First-principles data

Within r2SCAN, L11 PtCu is found to have a center of gravity of the occupied Cu d-projected DOS of -2.35 eV.